First-principles data

When Mg2Sc3AlO8 in R-3m, rhombohedral is calculated with GW (G0W0@r2SCAN), the computed VBM–CBM gap is 6.77 eV.
When ordered Ta1.5Nb0.5HfC3 in P3m1, trigonal is calculated with PBEsol, the computed VBM–CBM gap is 0.00 eV.
We ran r2SCAN+rVV10 on K2FeGeTe4 in I-42m, tetragonal (+0.5% uniaxial strain along [001]) (remark: doubtful: the gap is so narrow that the bands may be crossed or inverted) and found that its computed VBM–CBM gap is 0.13 eV.
We ran HSE06 on AgAl in I41/amd, tetragonal (on the lattice of AgIn) and found that its computed VBM–CBM gap is 0.00 eV.
When InAlS3 in R3c, rhombohedral (-4.5% uniaxial strain along [0001]) is calculated with optB88-vdW, the computed VBM–CBM gap is 1.58 eV.
When LaScS2 in P4/mmm, tetragonal is calculated with r2SCAN-L, the computed VBM–CBM gap is 0.00 eV.
When ZrIr2Pt in P4/mmm, tetragonal is calculated with HSE06, the computed VBM–CBM gap is 0.00 eV.
We ran PBEsol+DMFT on Rb2KPdCl4F2 in C2/m, monoclinic and found that its computed VBM–CBM gap is 0.36 eV.